Computed values

| crystal | symmetry | system | method | remark | result |
|---|---|---|---|---|---|
| non-crystalline In-Zn oxide of metal composition In:Zn = 2:1 | - | In atom (neighbours O at 2.03, 2.09, 2.13, 2.29 and 2.35 Å; nearest metal In at 3.13 Å; 2.31 Å from the defect) at an O vacancy (charge +2; the missing O was bonded to 3 In; nearest metals In at 2.0 Å, In at 2.3 Å, Zn at 3.3 Å, In at 3.3 Å and In at 3.6 Å) | r²SCAN ΔSCF | not checked against measurements; a learned potential made the glass; the structure isn't a minimum in HSE06; includes a lasting rearrangement of the glass; without the cell's charged background, about 0.2 eV higher per unit of positive charge | ΔEB(In 3d) with respect to the pristine-film In average 0.19 eV |
| CC(O)CHC(CF)O* → CC(O)CHC(C)O* + F* step on a η2-CuAl(001) slab with Al/Cu termination, Miller indices referred to axes b < c < a | - | - | RPBE//rev-vdW-DF2 | the surface itself rearranges | intrinsic activation energy of the surface step, from the adsorbed reactant 0.10 eV |
| HfO2 | Pca21 | F on O's site next to Ti on Hf's site, charge -1, spin 1, on the O site with 3 Hf at a mean 2.10 Å, about C1 symmetry, nucleus: Hf with 7 O at 2.06 to 2.29 Å, 3.48 Å from the atom with the most spin | DD-PBE0 on HSE06 geometries | the electron may be partly the host's own | Voronoi spin population of the atom 0.004 electrons |
| HCOOH* → HCO* + OH* on Ru(0001) precovered with 9.8 O atoms/nm² | - | slab area 1.02 × 10⁻¹⁴ cm² per cell | harmonic transition-state theory on RPBE//rev-vdW-DF2 | the barrier may be too high, as the path starts above the reactants' lowest state; the layer rearranges into a higher form than its reference, and a lower one may exist | log10 k_fwd (s⁻¹) at 200 °C -0.3; log10 k_fwd (s⁻¹) at 300 °C 1.9; log10 k_fwd (s⁻¹) at 400 °C 3.4; log10 of the reverse rate coefficient in s⁻¹ per surface site at 300 °C, for unit coverages of the reacting species 11.2 |
| reaction Hf(MeCp)(NH)* + H* → Hf(NH)* + MeCpH* on Hf/N-terminated HfN(100) | - | MeCpH: 1-methylcyclopentadiene | RPBE//rev-vdW-DF2 | this method puts whole depositions too far uphill | reaction energy relative to isolated adsorbed species, without coadsorbate interactions 2.03 eV |
| ClF3 adsorbed on α-cristobalite SiO2(101) with 4.9 F per nm² | - | coverage 0.61 per nm², intact | r²SCAN+rVV10 | not checked against measurements | adsorbate binding energy Eb (more negative = stronger binding) -0.36 eV |
| reaction Ti(N(CH3)2)3(Cp)* → Ti(N(CH3)2)2(Cp)* + N(CH3)2* on Si-terminated C54-TiSi2(111) precovered with 7.7 CH3 per nm² | - | slab area 1.82 × 10⁻¹⁴ cm² per cell | r²SCAN+rVV10//rev-vdW-DF2 | the same calculation in rev-vdW-DF2 missed its lab check on clean surfaces' barriers; the barrier may be too high, as the path starts above the reactants' lowest state; the surface itself rearranges; the layer rearranges into a higher form than its reference, and a lower one may exist; it binds differently on the clean surface | transition-state energy relative to that on the clean surface, both referenced to the gas phase 1.91 eV |
| non-crystalline Ga-Zn oxide of metal composition Ga:Zn = 5:1 | - | Ga atom (with a share of the trapped electrons; neighbours O at 1.87, 1.89 and 1.94 Å; nearest metal Ga at 2.40 Å; 1.61 Å from the defect) at an O vacancy (charge 0; the missing O was bonded to 2 Ga and 1 Zn; nearest metals Ga at 1.6 Å, Ga at 1.7 Å, Zn at 2.6 Å, Ga at 3.0 Å and Ga at 3.3 Å) | r²SCAN ΔSCF | not checked against measurements; a learned potential made the glass | ΔEB(Ga 2p) with respect to the pristine-film Ga average -0.28 eV |